Simulation summary

DFT (r2SCAN) run on monoclinic Cu7Ni (P2/m), neutral Ni vacancy (VNi), supercell of 32 atoms finished: average DOS within approximately ±0.4 eV of the Fermi level = 0.402 states/eV per atom
DFT-PBEsol run on WTi2VC4 (R-3m), neutral V-on-W antisite, 32-atom cell finished: average DOS within approximately ±0.4 eV of the Fermi level = 0.382 states/eV per atom
DFT-PBEsol run on Ni2Se3 (R-3c), neutral Se interstitial, 30-atom cell finished: average DOS within approximately ±0.4 eV of the Fermi level = 0.615 states/eV per atom
DFT-PBEsol run on monoclinic PbIn19Zr8Mg4 (Cm) finished: average DOS within approximately ±0.4 eV of the Fermi level = 0.459 states/eV per atom